We ran HSE06 on r2SCAN+rVV10 geometries on polar orthorhombic (Pca21) ZrO2 with Y on 6.25% of the cation sites and Nb on 6.25% of the cation sites (in-plane cell vectors of the polar phase's (001) plane scaled by 0% biaxial strain, own orientation of lowest energy, one special quasi-random Zr28Y2Nb2O64 cell) (remark: not checked against measurements) and found that its highest occupied level relative to that of the polar Pca2_1 film, aligned at the anions is 0.00 eV and its conduction-band offset relative to the polar Pca21 film (anion-aligned) is 0.00 eV. We ran HSE06 on r2SCAN+rVV10 geometries on Pca2₁ ZrO2 (ε_xx = ε_yy = +3% referred to the polar phase's (001) plane, this phase's own lowest-energy orientation) (remark: not checked against measurements) and found that its highest occupied level relative to that of the polar Pca2_1 film, aligned at the anions is -0.02 eV and its conduction-band offset relative to the polar Pca21 film (anion-aligned) is -0.19 eV. We ran HSE06 on r2SCAN+rVV10 geometries on antipolar orthorhombic (Pbca) HfO2 doped with 3.12 cat.% Sr, charge-compensated by oxygen vacancies on 1.56% of the O sites (in-plane cell vectors of the polar phase's (111) plane scaled by -1% biaxial strain, own orientation of lowest energy, one special quasi-random Hf31SrO63 cell) (remark: not checked against measurements) and found that its highest occupied level relative to that of the polar Pca2_1 film, aligned at the anions is -0.09 eV and its conduction-band offset relative to the polar Pca21 film (anion-aligned) is 0.39 eV. When HfO2 in the tetragonal P42/nmc phase (ε_xx = ε_yy = 0% referred to the polar phase's (001) plane, this phase's own lowest-energy orientation) is calculated with HSE06 on r2SCAN+rVV10 geometries (remark: not checked against measurements), the highest occupied level relative to that of the polar Pca2_1 film, aligned at the anions is -0.15 eV and the conduction-band offset relative to the polar Pca21 film (anion-aligned) is 0.08 eV.